DFT results

Within r²SCAN+rVV10, an O vacancy with added 2 H near the interface of amorphous Al2O3 on SnO(001) (2.7 Å into the SnO from interface 1) (remark: one site in one model; shallow levels aren't counted; the passivant doesn't stay bonded at the defect; includes a wider rearrangement of the stack) is found to have a stable charge from the valence band maximum to the conduction band minimum of SnO of 4 e.